According to PBEsol on HSE06 geometries, the O vacancy paired with the Y vacancy in cubic Y$_2$O$_3$ (charge -2, spin 1/2, on the Y site with 6 O at a mean 2.28 Å, about C1 symmetry, nucleus: O with 4 Y at 2.23 to 2.38 Å, 2.25 Å from the atom with the most spin) has an isotropic hyperfine interaction with the oxygen-17 nucleus of -10.7 MHz, an anisotropic ¹⁷O hyperfine coupling constant b (A∥ = a + 2b) of -1.54 MHz and an integrated spin magnetization in the atom's Voronoi volume of 0.014 electrons.
According to HSE06, Zn on the Ti site in rutile TiO$_2$ (space group P4$_2$/mnm, No. 136) (charge -1, spin 1/2, about Cs symmetry, nucleus: O with 3 Ti at 1.93 to 1.98 Å, 2.68 Å from the atom with the most spin, mean of 2 alike) (remark: this charge is never the stable one) has an isotropic hyperfine interaction with the oxygen-17 nucleus of -3.98 MHz, an anisotropic ¹⁷O hyperfine coupling constant b (A∥ = a + 2b) of -4.07 MHz, a C$_Q$(¹⁷O) of 1.79 MHz, a η$_{EFG}$ of 0.66, an integrated spin magnetization in the atom's Voronoi volume of 0.021 electrons and an integrated s spin density inside the atomic PAW sphere of 0.001 electrons.
At the PBEsol on HSE06 geometries level, Sn on the Hf site in HfSiO$_4$ (space group I4$_1$/amd, No. 141) (charge -1, spin 1/2, about D2d symmetry, nucleus: O with 1 Si at 1.61 Å, 1 Hf at 2.17 Å and 1 Sn at 2.20 Å, 2.2 Å from the atom with the most spin, mean of 4 alike) (remark: this charge is never the stable one) shows an isotropic hyperfine interaction with the oxygen-17 nucleus of -95.3 MHz, an anisotropic ¹⁷O hyperfine coupling constant b (A∥ = a + 2b) of -9.82 MHz, a C$_Q$(¹⁷O) of 3.07 MHz and an integrated spin magnetization in the atom's Voronoi volume of 0.073 electrons.
At the PBEsol on HSE06 geometries level, Hf on the Si site paired with Zr on the Si site in quartz (SiO$_2$) (space group P3$_2$21, No. 154) (charge +1, spin 1/2, about C1 symmetry, nucleus: O with 1 Si at 1.62 Å and 1 Zr at 1.93 Å, 2.48 Å from the atom with the most spin) shows an isotropic hyperfine interaction with the oxygen-17 nucleus of -16.0 MHz, an anisotropic ¹⁷O hyperfine coupling constant b (A∥ = a + 2b) of -19.4 MHz, a C$_Q$(¹⁷O) of -2.13 MHz and an integrated spin magnetization in the atom's Voronoi volume of 0.120 electrons.
According to PBEsol on HSE06 geometries, S on the O site paired with the Ga vacancy in beta-Ga$_2$O$_3$ (space group C2/m, No. 12) (charge 0, spin 1/2, on the Ga site with 4 O at a mean 1.84 Å and the O site with 3 Ga at a mean 1.87 Å, about C1 symmetry, nucleus: O with 3 Ga at 1.83 to 1.99 Å, 3.14 Å from the atom with the most spin) (remark: a lower, rearranged state exists) has an isotropic hyperfine interaction with the oxygen-17 nucleus of -4.20 MHz, an anisotropic ¹⁷O hyperfine coupling constant b (A∥ = a + 2b) of -4.46 MHz, a C$_Q$(¹⁷O) of 5.07 MHz and an integrated spin magnetization in the atom's Voronoi volume of 0.028 electrons.
According to HSE06, Zn on the Al site paired with the H interstitial in sapphire (Al$_2$O$_3$) (charge +2, spin 1, about C1 symmetry, nucleus: O with 4 Al at 1.88 to 2.03 Å, 4.46 Å from the atom with the most spin) has an isotropic hyperfine interaction with the oxygen-17 nucleus of -12.5 MHz, an anisotropic ¹⁷O hyperfine coupling constant b (A∥ = a + 2b) of -14.4 MHz, a C$_Q$(¹⁷O) of -1.24 MHz, a η$_{EFG}$ of 0.82, an integrated spin magnetization in the atom's Voronoi volume of 0.167 electrons and an integrated s spin density inside the atomic PAW sphere of 0.004 electrons.
At the r²SCAN on HSE06 geometries level, Al on the Zr site paired with Al on the Zr site in monoclinic ZrO$_2$ (charge -1, spin 1/2, about C1 symmetry, nucleus: O with 1 Al at 1.96 Å and 2 Zr at 2.02 to 2.04 Å, 2.54 Å from the atom with the most spin) (remark: this charge is never the stable one; in a test radical the isotropic part was over 25% off the all-electron value) shows an isotropic hyperfine interaction with the oxygen-17 nucleus of -7.89 MHz and an anisotropic ¹⁷O hyperfine coupling constant b (A∥ = a + 2b) of -6.93 MHz.
At the r²SCAN on HSE06 geometries level, Y on the Hf site in ordered Hf$_{0.5}$Zr$_{0.5}$O$_2$ (space group Pc, No. 7) (polar orthorhombic phase, Hf and Zr in alternate (001) planes, charge 0, spin 1/2, about C1 symmetry, nucleus: O with 2 Hf at 2.06 to 2.12 Å and 1 Zr at 2.18 Å, 2.7 Å from the atom with the most spin) (remark: a lower, rearranged state exists; the defect's images may have set the spin's place; in a test radical the isotropic part was over 25% off the all-electron value) shows an isotropic hyperfine interaction with the oxygen-17 nucleus of -9.69 MHz and an anisotropic ¹⁷O hyperfine coupling constant b (A∥ = a + 2b) of -10.2 MHz.
According to r²SCAN on HSE06 geometries, Al on the Mg site paired with the Mg vacancy in rock-salt MgO (charge 0, spin 1/2, about Cs symmetry, nucleus: O with 6 Mg at 2.08 to 2.16 Å, 2.92 Å from the atom with the most spin, mean of 2 alike) (remark: HSE06, which gave the structure, may spread the hole too far; its structure isn't quite that of the measured centre; in a test radical the isotropic part was over 25% off the all-electron value) has an isotropic hyperfine interaction with the oxygen-17 nucleus of -3.95 MHz and an anisotropic ¹⁷O hyperfine coupling constant b (A∥ = a + 2b) of -6.03 MHz.
At the DD-PBE0 on HSE06 geometries level, Sc on the Hf site paired with the H interstitial in baddeleyite-type HfO$_2$ (charge -1, spin 1/2, about C1 symmetry, nucleus: O with 4 Hf at 2.11 to 2.28 Å, 2.19 Å from the atom with the most spin) (remark: this charge is never the stable one) shows an isotropic hyperfine interaction with the oxygen-17 nucleus of -9.18 MHz, an anisotropic ¹⁷O hyperfine coupling constant b (A∥ = a + 2b) of -7.60 MHz, a C$_Q$(¹⁷O) of -0.54 MHz and an integrated spin magnetization in the atom's Voronoi volume of 0.079 electrons.
At the r²SCAN on HSE06 geometries level, Ge on the La site paired with the La vacancy in A-La$_2$O$_3$ (charge -1, spin 1/2, about C1 symmetry, nucleus: O with 1 Ge at 1.76 Å and 3 La at 2.56 to 2.95 Å, 2.66 Å from the atom with the most spin) (remark: this charge is never the stable one; in a test radical the isotropic part was over 25% off the all-electron value) shows an isotropic hyperfine interaction with the oxygen-17 nucleus of -22.5 MHz and an anisotropic ¹⁷O hyperfine coupling constant b (A∥ = a + 2b) of -17.5 MHz.
According to r²SCAN on HSE06 geometries, Pd on the Ge site in tetragonal GeO$_2$ (charge -1, spin 1/2, about C2h symmetry, nucleus: O with 2 Ge at 1.80 Å and 1 Pd at 2.08 Å, 2.08 Å from the atom with the most spin, mean of 2 alike) (remark: in a test radical the isotropic part was over 25% off the all-electron value) has an isotropic hyperfine interaction with the oxygen-17 nucleus of -145 MHz and an anisotropic ¹⁷O hyperfine coupling constant b (A∥ = a + 2b) of -16.7 MHz.
At the PBEsol on HSE06 geometries level, the O vacancy paired with the O vacancy in InGaZnO$_4$ (space group P2/m, No. 10) (Ga and Zn ordered in rows, charge +1, spin 1/2, on the O site with 3 In and 1 Zn at a mean 2.12 Å and the O site with 3 In and 1 Zn at a mean 2.12 Å, about C2h symmetry, nucleus: O with 1 Ga at 1.95 Å and 3 In at 2.18 to 2.26 Å, 2.18 Å from the atom with the most spin, mean of 4 alike) (remark: this charge is never the stable one) shows an isotropic hyperfine interaction with the oxygen-17 nucleus of -17.6 MHz, an anisotropic ¹⁷O hyperfine coupling constant b (A∥ = a + 2b) of -3.49 MHz, a C$_Q$(¹⁷O) of -1.68 MHz and an integrated spin magnetization in the atom's Voronoi volume of 0.025 electrons.
At the DD-PBE0 on HSE06 geometries level, Ru on the Sn site in rutile SnO$_2$ (charge +1, spin 3/2, about D2h symmetry, nucleus: O with 3 Sn at 2.05 to 2.07 Å, 3.62 Å from the atom with the most spin, mean of 4 alike) shows an isotropic hyperfine interaction with the oxygen-17 nucleus of -0.15 MHz, an anisotropic ¹⁷O hyperfine coupling constant b (A∥ = a + 2b) of -0.23 MHz, a C$_Q$(¹⁷O) of 6.73 MHz and an integrated spin magnetization in the atom's Voronoi volume of 0.001 electrons.
At the PBEsol on HSE06 geometries level, Mo on the Ti site in tetragonal SrTiO$_3$ (charge 0, spin 1, about C4h symmetry, nucleus: O with 2 Ti at 1.92 to 1.98 Å and 3 Sr at 2.75 to 2.77 Å, 4.37 Å from the atom with the most spin, mean of 8 alike) (remark: some of the distortion may be the host's own) shows an isotropic hyperfine interaction with the oxygen-17 nucleus of 0.16 MHz, an anisotropic ¹⁷O hyperfine coupling constant b (A∥ = a + 2b) of -0.18 MHz, a C$_Q$(¹⁷O) of -0.50 MHz and an integrated spin magnetization in the atom's Voronoi volume of 0.004 electrons.